Computed values

Task: estimate the DD-r2SCANH with spin-orbit coupling result for trigonal Au3PSe4 (No. 164).
Answer: excess of the least direct gap over the band gap by DD-r2SCANH 0.16 eV

Q: What does r2SCAN meta-GGA give for full-Heusler Fe2VGa?
A: The formation energy is -0.16 eV per atom.